Simulation summary

Q: What does PBE0-D3(BJ)//ωB97X-D3(BJ) give for the protolytic elimination of HCl from WO₂Cl₂ + N₂H₄ to form WO₂(NH₂NH)Cl in the gas phase (remark: the same calculation in ωB97M-V missed its lab check on transition metals' reaction enthalpies)?
A: The ΔrH(298 K) is 8.9 kJ/mol.

Task: estimate the RPBE on rescaled r²SCAN geometries result for an unsupported 0.62-nm-thick nanosheet with (001) faces, made of orthorhombic Ru₂Si [Pnma, #62] (slab of 10 atomic planes cleaved to leave Si 0.24 Å above the underlying Ru plane on each face, conduction along [010] at 300 K) (remark: not checked against measurements).
Answer: Sharvin conductance per unit width with EF shifted by -0.2 eV 5.76 G₀/nm, Sharvin conductance per unit width with EF shifted by -0.1 eV 4.77 G₀/nm, Sharvin conductance per unit width with EF shifted by +0.1 eV 6.16 G₀/nm and Sharvin conductance per unit width with EF shifted by +0.2 eV 6.61 G₀/nm

Q: What does LAK on r²SCAN geometries give for an O atom (bonded to 2 Ga and 1 Zn; 3.57 Å from the defect) at interstitial H (charge +1; as a hydroxyl; nearest metals Zn at 2.4 Å, Zn at 2.5 Å, In at 2.6 Å, Ga at 2.9 Å and In at 3.0 Å) in amorphous InGaZnO₄ generated with a cooling rate of 3 K/ps (remark: such values missed their lab check; a learned potential made the glass; includes a lasting rearrangement of the glass)?
A: The C_Q(¹⁷O) is 3.81 MHz.

Task: estimate the r²SCAN on r²SCAN+rVV10 geometries result for a Cl atom (bonded to Si of the surface; one of 3 alike) of reacted NbCl5 (split into Cl2Nb (on Si) and 3 × Cl (on Si)) on bare Si(100), with buckled dimers (p(2×2)) (coverage 0.85 per nm²) (remark: other products may be lower).
Answer: atoms-in-molecules (AIM) charge on Cl in the ground state -0.75 e, Cl Bader charge (core-hole state, incl. hole charge) -0.03 e, ΔN_Bader of the adsorbate (core-hole state minus ground state, overestimates charge transfer) 0.18 and spread of the Cl 2p3/2 initial-state shifts across like atoms (highest minus lowest) 0.32 eV

Task: estimate the r²SCAN+rVV10 result for ZnMe2 adsorbed on amorphous HfO2 with 6.7 OH per nm² (0.84 intact molecules per nm²) (remark: not checked against measurements; one small patch, and a learned potential made the glass).
Answer: energy of adsorption, negative when adsorption is favorable -0.82 eV

Q: What does ωB97M-V//r²SCAN+rVV10 give for the ligand transfer F* + HCl → Cl* + HF, which hands Cl to a top Hf atom (originally bonded to 6 F) on amorphous HfF4 (1.39 nm² cell) (remark: r2SCAN+rVV10 missed its lab check on barriers; one site of one small amorphous model)?
A: The activation energy from the adsorbed state is 0.41 eV, the transition state energy with respect to the separated reactants is -0.09 eV, the barrier for the reverse step, starting from the adsorbed products is 0.31 eV and the max_(i<j) (Ej − Ei) along the reaction path, including desorption is 0.68 eV.

Q: What does r²SCAN on r²SCAN+rVV10 geometries give for the reaction Si-O + H2O → Si-OH + H-O of one molecule with one Si-O bond in CaMgSi₂O₆ (amorphous) (reaction at Si in 4-fold O coordination, cleaving a representative 1.68 Å bond to O that is linked to 2 Si and 1 Ca at 89° and 124° to the cleaved bond) (remark: the same calculation in r2SCAN+rVV10 missed its lab check on reaction energies; a learned potential made the glass; other bonds change too; the search is unsure in glasses with a metal; includes a lasting rearrangement of the glass)?
A: The reaction energy ΔE referenced to the isolated molecule and the bare glass, negative if favorable is 0.59 eV.

Task: estimate the a mean-field microkinetic model on RPBE//rev-vdW-DF2 (worse than guessing on published processes) result for thermal ALD of Co on Co(0001) using Co(CO)₃(NO) and HCOOH (doses: 10 Pa for 2 s then 100 Pa for 10 s, with 5 s purges) (remark: this model missed its lab check; the model has no sink for the precursor's carbon, so any that stays limits growth).
Answer: T_min of the ALD window (scan range 50–400 °C) 225 °C

Q: What does r²SCAN+rVV10 give for GaN (wurtzite), Ca content 8.33% and Hf content 8.33% of cation sites (fully relaxed, single Ga₄₀Ca₄Hf₄N₄₈ SQS)?
A: The Bader charge of Ga (average) is 1.65 e, the Bader charge of Ca (average) is 1.46 e, the Bader charge of Hf (average) is 2.35 e and the Bader charge of N (average) is -1.69 e.

Task: estimate the RPBE//rev-vdW-DF2 result for the surface reaction CF₃C(O)₂CHC(CF₃)O_ads → CF₂C(O)CHC(CF₃)(O)O_ads + F_ads on single-crystal Cu(111) (remark: not checked against measurements).
Answer: reaction energy with each species adsorbed separately 0.94 eV

Q: What does transition-state theory on optB88-vdW//r²SCAN+rVV10 give for bis(ethylcyclopentadienyl)ruthenium adsorbed on a full inhibitor layer of butanethiol (bound by BuSH → C4H9S* + ½ H2; 5.9 per nm²) on clean Mo(110) (in-plane cell area 1.54 nm²) (remark: not checked against measurements; with estimated vibrations)?
A: The 150 °C rate constant for desorption as the intact molecule, as log10(k/s⁻¹) is 11.8 and the 250 °C rate constant for desorption as the intact molecule, as log10(k/s⁻¹) is 13.0.

Q: What does r²SCAN+rVV10 give for polar orthorhombic (Pca21) ZrO₂ with Pb on 3.12% of the cation sites and compensating vacancies on 1.56% of the O sites (fully relaxed, single Zr₃₁PbO₆₃ SQS)?
A: The density (ρ) is 6.156 g/cm³ and the effective polar optical phonon frequency is 301 cm^-1.

Task: estimate the transition-state theory on optB88-vdW//r²SCAN+rVV10 result for HfCl4 adsorbed on a full inhibitor layer of butylphosphonic acid (bound by BuPO3H2 + OH* → PC4H10O3* + H2O; 4.5 per nm²) on hydroxylated monoclinic ZrO2(-111), with 4.5 bridging OH per nm² (1.33 nm² cell, gas at 10 Pa) (remark: not checked against measurements; the reference layer relaxed to a lower form; with estimated vibrations).
Answer: log10(θ) at adsorption-desorption equilibrium for the intact molecule, 250 °C, reactions ignored -1.0

Q: What does LDA give for polar orthorhombic (Pca21) HfO₂ with Sr on 3.12% of the cation sites and compensating vacancies on 1.56% of the O sites (biaxially strained (-1%) (111) film, single Hf₃₁SrO₆₃ SQS, coherent polarization reversal by exchange of the polar and nonpolar spacer layers) (remark: not checked against measurements)?
A: The barrier height for polarization switching is 73.3 meV per formula unit, the energy of the switched state relative to the initial state, with the dopant sites unchanged is 30.0 meV per formula unit and the c-axis spontaneous polarization, half the polarization change on switching is 54.1 μC cm⁻².

Q: What does PBEsol on rescaled r²SCAN geometries give for an unsupported nanowire of diameter 0.81 nm with its axis along [100], made of tetragonal NbAs [I4₁md, #109] (modeled as a periodic Nb₅As₅ cell of 10 atoms) (remark: not checked against measurements)?
A: The formation energy per atom relative to the parent bulk crystal at 0 K is 0.936 eV atom⁻¹ and the excess energy per unit nominal surface area at 0 K is 1.73 J/m2.

Task: estimate the LDA result for SrTiO₃ perovskite with 2 Al on Ti sites and 1 oxygen vacancy per 8 f.u. (lowest arrangement found, stress-free, space group Amm2, pseudocubic axes a ≤ b ≤ c, single domain at 0 K and fixed strain) (remark: the same calculation in r2SCAN+rVV10 missed its lab check; functionals disagree over twofold along one direction; the cell is polar, so this may be a frozen ferroelectric's response; omits the quantum motion that keeps real SrTiO3 non-polar).
Answer: orientationally averaged static dielectric constant 129, static dielectric tensor component εaa 73.9, b-axis static k value 73.9 and static k value in the c direction 239

Q: What does harmonic transition-state theory on optB88-vdW//rev-vdW-DF2 give for the ligand-loss step Al(CH₃CH(CH₂)CH₃)3F(ad) → Al(CH₃CH(CH₂)CH₃)2F(ad) + CH₃CH(CH₂)CH₃(ad) on the Al-terminated Al₃Ti(110) slab (remark: the same calculation in rev-vdW-DF2 missed its lab check on barriers; an earlier saddle may be higher; only an estimate, as no saddle converged)?
A: The log10 of the forward rate constant in s⁻¹ at 200 °C is 8.4, the log10 of the forward rate constant in s⁻¹ at 300 °C is 9.3, the log10 of the forward rate constant in s⁻¹ at 400 °C is 9.9 and the log10 of the reverse rate constant in s⁻¹ at 300 °C, per site at unit coverages is 8.7.

Q: What does r²SCAN+rVV10 give for initially bare NiSi(010), in the setting Pnma, whose b is the shortest axis, after adsorbing 7.1 F per nm² (1.13 nm² cell) (remark: a rebuilt layer, which a real surface needn't reach; the starting surface has a lower form)?
A: The work function (WF) is 6.16 eV and the ΔWF vs. unmodified surface is 1.38 eV.

Task: estimate the LC-ωPBE-D3(BJ)/SMD//B3LYP-D4 result for aqueous Si-N acid hydrolysis of Si(NHSiH₃)(OH)₂-NHSiH₃ (SiN cluster model) with H₃O⁺ (associative pathway, 3 additional explicit waters, etchant concentration 1 mol/L) (remark: this method missed its lab check; in ωB97M-V/SMD it lies below a neighboring minimum, so is no barrier from that side).
Answer: ΔG‡(TS2, H transfer) measured from the separated reactants at 25 °C 31.8 kJ/mol and G_rel of the 3rd TS (H transfer, T = 25 °C, zero at separated reactants) 41.6 kJ/mol

Task: estimate the r²SCAN+rVV10 result for initially bare Ge(100), with buckled dimers (p(2×2)), after adsorbing 1.6 H per nm² (1.28 nm² cell) (remark: this method missed its lab check on level shifts).
Answer: valence band maximum of the slab relative to vacuum -4.97 eV and LUMO energy of the slab with respect to the vacuum level -4.49 eV

Task: estimate the r²SCAN+rVV10 result for epitaxial Fe strained to the in-plane lattice of V(110).
Answer: pseudomorphic strain of the layer relative to its own body-centred cubic (110) plane (positive when stretched) 4.2 %

Task: estimate the r²SCAN+rVV10 on rev-vdW-DF2 geometries result for an ordered monolayer of the phosphonic acid C12H27O3P (R-PO(OH)2 → RPO3* + H2, R = dodecyl) on clean W(110) (coverage 4.72 molecules nm⁻², 1 per surface cell) (remark: this kind of calculation missed its lab check; such changes were mostly too negative).
Answer: work-function modification Δϕ due to the coating -1.76 eV

Q: What does optB86b-vdW on r²SCAN geometries give for Ru diffusion via vacancies in cubic TiC [Fm-3m, #225] (on the C sublattice, in a pair with one C vacancy) (remark: not checked against measurements; activation energies built on it missed their lab check)?
A: The migration barrier in all three dimensions is 2.56 eV and the highest transition-state energy among the impurity hops, referenced to the ground-state impurity–vacancy complex is 2.56 eV.

Task: estimate the HISS + transition-state theory with r²SCAN prefactors result for H interstitial in amorphous In-Ga-Zn-O (In:Ga:Zn = 2:3:1) (average over sites) (remark: a learned potential made the glass; not checked against measurements; only 13 of 32 sites gave a value; in r2SCAN it would probably ionise first at some sites; a larger cell would probably lower r2SCAN's barrier at some sites).
Answer: log10 k_hop(100 °C) in s⁻¹, minimum-Ea transfer of H from a metal cation to a lattice oxygen giving OH, charge state -1 -3.4, log10 k_hop(250 °C) in s⁻¹, minimum-Ea transfer of H from a metal cation to a lattice oxygen giving OH, charge state -1 1.4 and log10 k_hop(400 °C) in s⁻¹, minimum-Ea transfer of H from a metal cation to a lattice oxygen giving OH, charge state -1 4.0

Task: estimate the transition-state theory on optB88-vdW//r²SCAN+rVV10 result for the reaction O-H* + AlHMe2 → O-AlMe2* + H2 (AlHMe2 = hydridodimethylaluminium) on SiOCH model surface of methylated a-SiO₂ (2.8 Si-CH₃/nm², 1.4 OH/nm²) (10 Pa gas pressure, 1.45 nm² cell) (remark: r2SCAN+rVV10 missed its lab check on sticking probabilities; one patch of a glass that a learned potential made; the slab may have a lower form).
Answer: log10(net TOF / s⁻¹) at 150 °C, without competing reactions 4.5, log10(net TOF / s⁻¹) at 250 °C, without competing reactions 4.5, log10(net TOF / s⁻¹) at 350 °C, without competing reactions 4.4 and log10(net TOF / s⁻¹) at 450 °C, without competing reactions 4.3

Q: What does B2GP-PLYP-D3(BJ)//ωB97X-D3(BJ) give for the gas-phase dissociation IrOF → IrF + O (remark: not checked against measurements; includes a large, rough spin-orbit shift)?
A: The 0 K bond dissociation energy is 6.16 eV.

Q: What does harmonic transition-state theory on RPBE//rev-vdW-DF2 give for the reaction CH₂CHCH₂(a) → CH₂CHCH(a) + H(a) on δ-Ni₂Si(100), Ni termination, b < a < c axis convention?
A: The log10 of the forward rate constant in s⁻¹ at 200 °C is 2.5, the log10 of the forward rate constant in s⁻¹ at 300 °C is 4.3, the log10 of the forward rate constant in s⁻¹ at 400 °C is 5.6 and the log10 of the reverse rate constant in s⁻¹ at 300 °C, per site at unit coverages is 10.3.

Task: estimate the r²SCAN+rVV10 result for tetragonal (P42/nmc) Hf0.5Zr0.5O2 with Sn on 18.8% of the cation sites (stress-free, one quasi-random Hf13Zr13Sn6O64 cell).
Answer: density (ρ) 8.039 g/cm³ and effective polar optical phonon frequency 169 cm^-1

Task: estimate the HSE06 on r²SCAN geometries result for a Ga atom (bonded to 4 O at 1.81 to 1.87 Å) in amorphous phase of In-Ga-Zn-O with 1:1:2 cation stoichiometry (pristine structure from quench run 4) (remark: such values missed their lab check; a learned potential made the glass).
Answer: NQCC C_Q for Ga-71 -10.0 MHz

Q: What does transition-state theory on r²SCAN+rVV10 give for the reaction Hf-O + H2O → Hf-OH + H-O of one molecule with one Hf-O bond in HfSiO₄ (amorphous) (scission of a representative 2.07 Å bond, with 6 O around the attacked hafnium and 3 Hf around the leaving oxygen, whose other bonds lie 98° and 138° from it) (remark: not checked against measurements; a learned potential made the glass; other bonds change too; may be several orders of magnitude too high; the search is unsure in glasses with a metal; includes the molecule's move from another atom, where it may react more easily; the attacked bond doesn't fully break; no tunnelling or back reaction)?
A: The base-10 logarithm of the unimolecular rate constant in s⁻¹ for reaction of the pre-reactive complex at 25 °C is -9.4.

Task: estimate the r²SCAN with semicore states result for an O atom (bonded to 1 In and 2 Ga at 1.85 to 2.11 Å) in amorphous phase of In-Ga-Zn-O with 1:2:1 cation stoichiometry (pristine structure from quench run 2) (remark: such values missed their lab check; a learned potential made the glass).
Answer: C_Q(¹⁷O) 5.95 MHz

Task: estimate the PBEsol ΔSCF on r²SCAN+rVV10 geometries result for a surface Rh atom (bonded to 9 Rh, and to Cl of the adsorbate; 0.1 Å above the adsorbate-free surface's top heavy atom; one of 4 alike) beside intact adsorbed NbCl5 on clean Rh(111) (adsorption density 1.01 nm⁻²) (remark: its lab check passed, but had no case like this; at best metastable, as a reacted form is lower).
Answer: Rh 3d5/2 core-level binding energy (CLBE, Fermi-level reference, aligned to one measured peak) 306.87 eV and XPS chemical shift of Rh 3d5/2 from the substrate component -0.35 eV